[r2SCAN molecular dynamics] (101) surface of α-cristobalite SiO2 bearing 4.9 single silanols per nm², with 0.6 HCl per nm² added, recoil ejection of SiCl from the surface, recoil: 41.5 eV to whole SiCl, direction: outward normal, Si-O bonds to surface: 3, depth of group's Si below highest atom: 3.51 Å, cell: 1.63 nm², temperature: 0 K, one trajectory: max. SiCl restoring force = 11.57 eV/Å, SiCl rise at max. force = 0.960 Å, SiCl desorption angle, measured from the normal as it comes clear = 8 degrees, in-plane translational energy of SiCl on leaving the surface = 0.30 eV, kinetic energy of SiCl in its center-of-mass frame as it clears the surface = 0.22 eV, kinetic energy of the substrate when the SiCl group clears the surface = 0.97 eV